First-principles data

(100) BaPdAlSi2 surface in No. 119, d_slab = 8.6 Å | r2SCAN meta-GGA | work function: 3.50 eV
RbCrSe2 in No. 166 | PET-OMat-S (machine-learned potential) | bulk elastic modulus: 44 GPa
Sr2AgAuO4 in C2/m, neutral O interstitial, 24-atom cell, from the pure elements | HSE06 hybrid DFT (remark: doubtful: it includes the strain energy of another functional's geometry) | E_form: 1.95 eV
(010) Co2Pt2Cu surface in No. 44, d_slab = 5.4 Å | GAM | work function: 4.76 eV
Fe2PdMnCo5 in No. 8 | PET-OMat-S (machine-learned potential) | volume: 11.0 Å³ per atom
Sr3Au2Ga4 in No. 12 | HSE06 hybrid DFT | density of electronic states g(E) within roughly 0.2 eV on either side of the Fermi level: 0.417 states/eV per atom
(001) FeAs4 surface in No. 12, d_slab = 4.6 Å | GGA-PBEsol | nearest-neighbor distance averaged over all atoms: 2.306 Å | slab thickness between the outermost nuclei: 3.199 Å | minimum interatomic distance: 2.297 Å
Ta4WC2N3 in No. 156, V_W (q = 0), cell size N_atoms = 40 | optB86b-vdW | density of electronic states g(E) within roughly 0.4 eV on either side of the Fermi level: 0.394 states/eV per atom
MnAl5 in No. 189, V_Al (q = 0) (next to 10 Al and 2 Mn), cell size N_atoms = 36 | BEEF-vdW (remark: doubtful) | total magnetic moment per cell: 2.931 μ_B
Cu2Zn3 in Fdd2, (100) surface, 4.3 Å film | r2SCAN meta-GGA (remark: doubtful) | density of electronic states g(E) within roughly 0.2 eV on either side of the Fermi level: 0.312 states/eV per atom
Ta2Mo2SSe7 in Pm, Bi substituting for Se (site 4 of 7), 1 in 14 | r²SCAN+D3(BJ) | density of electronic states g(E) within roughly 0.4 eV on either side of the Fermi level: 0.474 states/eV per atom
Cu8TeSe3S4 in No. 1 | GGA-PBEsol | heat of formation: -0.05 eV per atom